Computed values

The reaction MeSH → SMe* + H* (by S-H scission; MeSH = methanethiol) on amorphous Al2O3 with 7.2 OH per nm² (1.11 nm² cell, gas at 10 Pa) was studied in transition-state theory on r²SCAN+rVV10 (remark: this method missed its lab check on sticking probabilities; one patch of a glass that a learned potential made; the product can fall back, so it assumes a further step that takes 1 s; the slab has a lower form; with estimated vibrations), where its log10(r<sub>net</sub> / s⁻¹) per site at 150 °C, competing reactions neglected equals -8.7, its log10(r<sub>net</sub> / s⁻¹) per site at 250 °C, competing reactions neglected equals -9.4, its log10(r<sub>net</sub> / s⁻¹) per site at 350 °C, competing reactions neglected equals -9.8 and its log10(r<sub>net</sub> / s⁻¹) per site at 450 °C, competing reactions neglected equals -10.1.

a free-standing (111) film of 5 cation layers cut from non-polar orthorhombic (Pbcn) Hf0.5Zr0.5O2 (indexed on a 4.9 × 5.7 × 5.2 Å cell, Hf and Zr in alternate planes, at +1.5% biaxial strain, bare) was studied in r²SCAN on r²SCAN+rVV10 geometries (remark: not checked against measurements), where its surface energy (mean of both faces, relative to the equally strained crystal) equals 1.40 J/m2, its energy relative to the unstrained bulk monoclinic (P21/c) phase equals 551.8 meV per cation, its total energy of the uncleaved crystal at matching strain relative to that of undeformed monoclinic bulk (space group P21/c) equals 117.5 meV per cation and its magnitude of the vacuum potential step across the slab equals 0.12 eV.

Within B2GP-PLYP-D3(BJ)//ωB97X-D3(BJ), the process SiCl<sub>2</sub>(C<sub>2</sub>H<sub>4</sub>)(g) + e⁻ → SiCl(C<sub>2</sub>H<sub>4</sub>)(g) + Cl⁺(g) + 2e⁻ (remark: not checked against measurements) is found to have a thermochemical threshold E<sub>th</sub>(0 K) of 17.40 eV.

gaseous Te(vinyl)2 (name: divinyltellurium) was studied in binary-encounter-Bethe (BEB) theory on Hartree-Fock orbitals with an ωB97M-V threshold (remark: not checked against measurements), where its total ionization cross section at an incident electron energy of 50 eV equals 14.5 Å², its total ionization cross section at an incident electron energy of 70 eV equals 14.8 Å², its total ionization cross section at an incident electron energy of 100 eV equals 13.9 Å², its total ionization cross section at an incident electron energy of 200 eV equals 10.6 Å², its total ionization cross section at an incident electron energy of 500 eV equals 6.03 Å² and its total ionization cross section at an incident electron energy of 1000 eV equals 3.61 Å².